DFT results

PbSn₂O₃ (space group P4/nmm), -1.5% uniaxial strain along [001] / PBE0@PBE / calculated band gap: 1.42 eV
ordered Ga₀.₅Al₀.₅As (space group Cm), -0.8% uniaxial strain along [100] / HSE06@PBE / calculated lowest direct band-gap energy E_dir: 1.863 eV
Co₃Pd (space group R3̄m), -2% biaxial strain in the (0001) plane / PBEsol / lattice parameter a: 2.505 Å / cell parameter along the c axis: 24.94 Å / mass density: 10.41 g cm⁻³ / average nearest-neighbour interatomic distance: 2.448 Å / shortest bond length from Pd to its first coordination sphere: 2.505 Å / longest center-to-vertex distance in the Pd coordination polyhedron: 2.638 Å
PbO, 2D form / LDA / ΔH_f: -1.19 eV per atom